thortveitite-type In2Ge2O7 (space group C2/m); the Wannier-Mott model (on r2SCAN's masses and permittivity); Wannier–Mott exciton Rydberg energy Ry*: 0.232 eV; Wannier-Mott exciton radius: 8.6 angstrom